Ir on Al's site in α-Al2O3 (space group R-3c) (charge +2, spin 1, about C1 symmetry, nucleus: O with 1 Ir at 1.87 Å and 3 Al at 1.92 to 2.12 Å, 1.87 Å from the atom with the most spin) was studied in DD-PBE0 on HSE06 geometries, where its a_iso(¹⁷O) equals -12.0 MHz, its ¹⁷O anisotropic HFCC A_aniso (A∥ = A_iso + 2A_aniso) equals 11.0 MHz, its ¹⁷O quadrupole coupling constant equals -3.93 MHz and its spin density integrated over the atom's Voronoi cell equals 0.245 electrons. Within r²SCAN, a Zn atom (bonded to 4 O; to 5 O without the defect; 2.61 Å from the defect) at interstitial H (charge -1; as a hydroxyl; nearest metals Zn at 2.5 Å, Zn at 2.6 Å, Zn at 2.6 Å, Zn at 2.6 Å and In at 2.7 Å) in non-crystalline In–Ga–Zn oxide with [In]:[Ga]:[Zn] = 1:1:2 (remark: not checked against measurements; a learned potential made the glass; it may ionize in a larger cell; metals trap two of the electrons, and in HSE06 such forms are almost never as stable as charge +1; includes a lasting rearrangement of the glass; without the cell's charged background, about 0.2 eV higher per unit of positive charge; with the core hole its sign may differ) is found to have a Zn 1s binding energy shift without final-state effects, relative to the Zn average in the defect-free film of 0.02 eV and an initial-state Zn 1s core-level binding energy shift relative to the same atom in the defect-free structure of 0.10 eV. Within PBEsol on HSE06 geometries, the Cr_Ti defect in rutile titanium dioxide (charge 0, spin 1, about C2 symmetry, nucleus: Ti with 6 O at 1.90 to 2.01 Å, 2.93 Å from the atom with the most spin, mean of 2 alike) (remark: not checked against measurements) is found to have a ⁴⁷Ti quadrupolar coupling constant of -17.8 MHz. An O atom (bonded to 3 Ga; 2.51 Å from the defect) at an O vacancy holding two H (charge 0; as two H on metals; the missing O was bonded to 1 In and 2 Ga; nearest metals Ga at 1.6 Å, Ga at 2.1 Å, In at 2.4 Å, Ga at 3.2 Å and Ga at 3.6 Å) in amorphous indium-gallium oxide (1:5 In:Ga) was studied in r²SCAN (remark: not checked against measurements; a learned potential made the glass; with the core hole its sign may differ), where its O 1s binding energy shift without final-state effects, relative to the O average in the defect-free film equals -0.52 eV and its initial-state O 1s core-level binding energy shift relative to the same atom in the defect-free structure equals -0.07 eV. The ligand transfer F* + Al(C2H5)3 → C2H5* + AlF(C2H5)2, which hands C2H5 to a top Al atom (originally bonded to 6 F) on 6-fold site of α-AlF3(01-12) (simulation cell with a 1.92 nm² cross-section parallel to the surface) was studied in r2SCAN+rVV10, where its difference in zero-point energy between the transition state and the adsorbed state (TS minus adsorbed) equals -0.03 eV, its ΔZPE of the transition state relative to the separated reactants equals 0.00 eV and its ZPE correction to E_ads before reaction equals 0.03 eV. The S_O-Ca_Hf complex in monoclinic hafnium oxide (charge -1, spin 1/2, on the O site with 3 Hf at a mean 2.08 Å, about C1 symmetry, nucleus: Hf with 6 O at 2.03 to 2.20 Å and 1 S at 2.47 Å, 2.47 Å from the atom with the most spin) was studied in HSE (remark: this charge is never the stable one; the isotropic part lacks core polarization), where its isotropic component of the ¹⁷⁷Hf hyperfine tensor equals -13.6 MHz and its ¹⁷⁷Hf dipolar HFC A_dip (A∥ = A_iso + 2A_dip) equals -0.74 MHz. The band of the Ir-H stretch of IrH bonded to 9 Ir (one mode per cell) at the reacting site before the step Me* + H* → CH4 (earlier: CH4 dissociates at a bond to H) on bare Ir(111) (1.0 nm² cell) was studied in GGA-PBEsol (remark: not checked against measurements), where its infrared intensity I_⊥ (per cell, field perpendicular to the surface plane) equals 0.1 km/mol. substitutional Nb on the Ni site 4.4 Å below the Ni-terminated δ-Ni2Si(100) surface (crystal axes b, a, c in order of increasing length) was studied in r2SCAN+rVV10 on rescaled rev-vdW-DF2 geometries (remark: the same calculation in rev-vdW-DF2 missed its lab check on pure metals; the clean slab may be magnetic), where its ΔE for host + Nb(s) → host with Nb replacing one Ni + Ni(s, ferromagnetic) equals 1.02 eV.